HSE06 hybrid DFT predicts that V_As defect in the interface region of HfO2 on GaAs(110) (at 0.9 Å into GaAs off interface 1, the GaAs (110) upper face bordering HfO2, with bonds to 3 Ga and 1 Hf) (remark: one site in one model; a metastable level; this method missed its lab check) has a +3/+2 CTL relative to the GaAs VBM of 0.29 eV, a depth of the (+3/+2) level below the GaAs conduction band minimum of 0.96 eV, a (+3/+2) charge transition level above the a-HfO2 VBM of 3.77 eV and an energy from the +3/+2 transition level up to the amorphous HfO2 CBM of 1.78 eV.
r2SCAN meta-GGA predicts that an O vacancy in the interfacial region between Al2O3 and the As-terminated GaAs(001) substrate (1.8 Å deep in a-Al2O3 from interface 1 (top As-terminated (001) surface of GaAs), 3-fold Al-coordinated site) (remark: one site in one model; one charge is only metastable; the glass itself may hold the carrier; the same calculation in HSE06 missed its lab check) has a 0/-1 CTL relative to the GaAs VBM of 1.24 eV.
HSE06 hybrid DFT gives an As vacancy near the interface of pseudomorphic Al0.25Ga0.75As on GaAs(001) (9.2 Å into the GaAs from interface 1, at a site bonded to 4 Ga) (remark: one site in one model; this method missed its lab check) a +1/-1 CTL relative to the GaAs VBM of 0.67 eV, a depth of the (+1/-1) level below the GaAs conduction band minimum of 0.57 eV, a +1/-1 CTL relative to the Al0.25Ga0.75As VBM of 0.81 eV and a depth of the (+1/-1) level below the Al0.25Ga0.75As conduction band minimum of 0.76 eV.
TASK predicts that phosphorus vacancy near the heterointerface of pseudomorphic In0.5Ga0.5P grown on GaAs(001) (0.7 Å deep in In0.5Ga0.5P from interface 1, site coordinated by 3 Ga and 1 In) (remark: one site in one model; one charge is only metastable; the same calculation in HSE06 missed its lab check) has a +3/+2 CTL relative to the GaAs VBM of -0.34 eV, a +3/+1 CTL relative to the GaAs VBM of -0.50 eV and a +2/+1 CTL relative to the GaAs VBM of -0.67 eV.